First-principles data

One He atom in OSG (SiCOH) with one methyl group per three Si atoms (modeled as Si30C10O55H30) was studied in r²SCAN+rVV10 (remark: not checked against measurements; the glass is a bond-switching model), where its dissolution energy at the most favourable site (referenced to the free gas, negative for binding, 5-cell median) equals -0.03 eV and its ΔE_sol with ZPE (most stable site, relative to the free gas, < 0 if bound, median of 5 cells) equals -0.02 eV. Within r²SCAN on r²SCAN+rVV10 geometries, one Ne atom in Si32P4O74 supercell representing PSG with Si/P = 8 (remark: not checked against measurements; the glass is a bond-switching model) is found to have a dissolution energy at the most favourable site (referenced to the free gas, negative for binding, 5-cell median) of -0.06 eV. One Ne atom in TiO2 glass was studied in r²SCAN+rVV10 (remark: not checked against measurements; a learned potential made the glass), where its dissolution energy at the most favourable site (referenced to the free gas, negative for binding, 5-cell median) equals 0.16 eV and its ΔE_sol with ZPE (most stable site, relative to the free gas, < 0 if bound, median of 5 cells) equals 0.19 eV. One NH3 molecule in porous carbon-doped oxide (SiCOH) with a methyl-to-silicon ratio of 2:3 (Si27C18O45H54 supercell) was studied in rev-vdW-DF2 on r²SCAN+rVV10 geometries (remark: not checked against measurements; the glass is a bond-switching model), where its dissolution energy at the most favourable site (referenced to the free gas, negative for binding, 5-cell median) equals -0.36 eV. Within r²SCAN+rVV10, one CO molecule in amorphous SiBCN with 8% H (modelled as Si28B24N54C8H10) (remark: not checked against measurements; the glass is a bond-switching model; for the intact gas, which may also react with the glass; in some cells counted from a lower form of the glass) is found to have a dissolution energy at the most favourable site (referenced to the free gas, negative for binding, 5-cell median) of -0.43 eV and a ΔE_sol with ZPE (most stable site, relative to the free gas, < 0 if bound, median of 5 cells) of -0.41 eV. Within rev-vdW-DF2 on r²SCAN+rVV10 geometries, one triplet O2 molecule in hydrogenated amorphous silicon (a-Si:H) containing 10% hydrogen (H12Si108 supercell) (remark: not checked against measurements; a learned potential made the glass; the search can miss sites where the gas takes an electron or reacts; for the intact gas, which may also react with the glass; in some cells the gas is partly an ion, which semilocal DFT favours, or some of the gas's spin passes to the glass, or another electronic state may be lower) is found to have a dissolution energy at the most favourable site (referenced to the free gas, negative for binding, 5-cell median) of -0.24 eV. Within PBE0-D3(BJ) on r²SCAN+rVV10 geometries, one H2O molecule in glassy SiO_x at x = 1.5 (Si44O66 structural model) (remark: not checked against measurements; the glass is a bond-switching model) is found to have a dissolution energy at the most favourable site (referenced to the free gas, negative for binding, 5-cell median) of -0.57 eV. Within PBE0-D3(BJ) on r²SCAN+rVV10 geometries, one HCl molecule in hydrogenated amorphous silicon carbon nitride (SiCN:H) with 39 at.% H (model composition Si36N22C28H54) (remark: not checked against measurements; the glass is a bond-switching model; for the intact gas, which may also react with the glass) is found to have a dissolution energy at the most favourable site (referenced to the free gas, negative for binding, 5-cell median) of -0.47 eV. One CO2 molecule in amorphous Si4O5N2 was studied in PBE0-D3(BJ) on r²SCAN+rVV10 geometries (remark: not checked against measurements; a learned potential made the glass; for the intact gas, which may also react with the glass), where its dissolution energy at the most favourable site (referenced to the free gas, negative for binding, 5-cell median) equals -0.34 eV. One Ar atom in AlN glass was studied in r²SCAN+rVV10 (remark: not checked against measurements; a learned potential made the glass; in some cells counted from a lower form of the glass), where its dissolution energy at the most favourable site (referenced to the free gas, negative for binding, 5-cell median) equals 2.74 eV and its ΔE_sol with ZPE (most stable site, relative to the free gas, < 0 if bound, median of 5 cells) equals 2.78 eV. Within r²SCAN on r²SCAN+rVV10 geometries, one H2 molecule in SiO2 (amorphous, densified) (remark: not checked against measurements; the glass is a bond-switching model) is found to have a dissolution energy at the most favourable site (referenced to the free gas, negative for binding, 5-cell median) of 0.01 eV. Within rev-vdW-DF2 on r²SCAN+rVV10 geometries, one H2 molecule in Ta2O5 glass (remark: not checked against measurements; a learned potential made the glass) is found to have a dissolution energy at the most favourable site (referenced to the free gas, negative for binding, 5-cell median) of -0.06 eV.